amorphous SiO2 with a surface OH density of 4.1 nm⁻², band of the symmetric Si-Cl stretch of Cl bonded to Si (mixed with the skeletal bend at Si bonded to two Cl, O and Si; Si-Si stretch of Si bonded to three Cl and Si; the lower in wavenumber of 2 such; one mode per cell) at the reacting site after the step O-H* + Si2Cl6 → O-Si(SiCl3)Cl2* + HCl (SiCl3 = trichlorosilyl), cell area 1.5 nm² by r2SCAN+rVV10 (remark: one small patch, and a learned potential made the glass; the product may have lower forms) → mean length of the stretching bonds 2.038 Å, Cartesian force constant between the bond's two atoms (along the bond) 15.6 eV/Å²
β-Si3N4(0001) surface terminated with 6.0 NH2 and 6.0 NH per nm², band of the symmetric N-H stretch of weakly hydrogen-bonded NH2 bonded to Si (3 modes per cell) at the reacting site before the step N-H* + Ru(EtCp)(dmpd) → N-Ru(EtCp)* + Hdmpd (dmpd = 2,4-dimethylpentadienyl), cell area 1.5 nm² by DFT (PBEsol) → mean length of the stretching bonds 1.023 Å